Compound & Space group & Theory & Result \\
\hline
rhombohedral PdAl & - & r2SCAN & Pd 4d contribution to N(E_F) in states per eV per Pd atom 0.14; Al 3p contribution to N(E_F) in states per eV per Al atom 0.20 \\
Sc2HfGaC & P4/mmm & r2SCAN & Sc 3d contribution to N(E_F) in states per eV per Sc atom 0.49; Hf 5d contribution to N(E_F) in states per eV per Hf atom 0.70; Ga 4s contribution to N(E_F) in states per eV per Ga atom 0.002; Ga 4p contribution to N(E_F) in states per eV per Ga atom 0.016; C 2p contribution to N(E_F) in states per eV per C atom 0.050 \\
YCu4As2 & P4_2/mnm & r2SCAN & Y 4d contribution to N(E_F) in states per eV per Y atom 0.69; Cu 3d contribution to N(E_F) in states per eV per Cu atom 0.080; As 4s contribution to N(E_F) in states per eV per As atom 0.026; As 4p contribution to N(E_F) in states per eV per As atom 0.16 \\
Cr3NiPt12 & P4/mmm & r2SCAN & Cr 3d contribution to N(E_F) in states per eV per Cr atom 1.24; Ni 3d contribution to N(E_F) in states per eV per Ni atom 1.84; Pt 5d contribution to N(E_F) in states per eV per Pt atom 1.07 \\
SrCu6Sb2 & P4/mmm & r2SCAN & Sr 4d contribution to N(E_F) in states per eV per Sr atom 0.26; Cu 3d contribution to N(E_F) in states per eV per Cu atom 0.11; Sb 5s contribution to N(E_F) in states per eV per Sb atom 0.025; Sb 5p contribution to N(E_F) in states per eV per Sb atom 0.52 \\
MnRh & Cmmm & r2SCAN & Mn 3d contribution to N(E_F) in states per eV per Mn atom 0.39; Rh 4d contribution to N(E_F) in states per eV per Rh atom 0.81 \\
Zr10MoBi5 & I422 & r2SCAN & Zr 4d contribution to N(E_F) in states per eV per Zr atom 1.03; Mo 4d contribution to N(E_F) in states per eV per Mo atom 0.98; Bi 6s contribution to N(E_F) in states per eV per Bi atom 0.013; Bi 6p contribution to N(E_F) in states per eV per Bi atom 0.11 \\
Ca2YCu9 & P6_3/mmc & r2SCAN & Ca 3d contribution to N(E_F) in states per eV per Ca atom 0.52; Y 4d contribution to N(E_F) in states per eV per Y atom 1.06; Cu 3d contribution to N(E_F) in states per eV per Cu atom 0.10 \\